Computed values

We ran PBE on the (10-10) facet of wurtzite SiC (d<sub>slab</sub> = 16.0 Å, hydrogen termination) (remark: doubtful: it includes the strain energy of another functional's geometry) and found that its surface energy relative to the bulk and H2 molecules is -0.071 J/m². We ran PBE+D3(BJ) on the (001) surface of diamond-cubic Ge (Fd-3m) (10.0 Å film, hydrogen-capped) (remark: doubtful: it includes the strain energy of another functional's geometry) and found that its surface energy relative to the bulk and H2 molecules is 0.784 J/m². We ran PBE+D3 on the (10-10) facet of ordered Sn<sub>0.5</sub>Ge<sub>0.5</sub> (P6<sub>3</sub>mc) (d<sub>slab</sub> = 3.7 Å, hydrogen termination) and found that its surface energy relative to the bulk and H2 molecules is 0.417 J/m². We ran PBEsol on the (0001) facet of 4H diamond (C) (d<sub>slab</sub> = 4.1 Å, hydrogen termination) and found that its surface energy relative to the bulk and H2 molecules is -0.988 J/m². We ran PBEsol on the (110) facet of c-Si (d<sub>slab</sub> = 9.6 Å, hydrogen termination) and found that its surface energy relative to the bulk and H2 molecules is 0.181 J/m². We ran PET-OMAD-S (machine-learned potential) on the (11-20) facet of SnSi<sub>2</sub>Ge<sub>3</sub> (P3m1) (d<sub>slab</sub> = 8.2 Å, hydrogen termination) and found that its surface energy relative to the bulk and H2 molecules is 0.205 J/m². We ran PBEsol on the (11-20) facet of ordered Si<sub>0.5</sub>Ge<sub>0.5</sub> (R-3m) (d<sub>slab</sub> = 4.0 Å, hydrogen termination) (remark: doubtful: it includes the strain energy of another functional's geometry) and found that its surface energy relative to the bulk and H2 molecules is 0.244 J/m². We ran optB86b-vdW on the (11-20) surface of Sn2GeSi (R3m) (8.6 Å film, hydrogen-capped) (remark: doubtful: it includes the strain energy of another functional's geometry) and found that its surface energy relative to the bulk and H2 molecules is 0.524 J/m².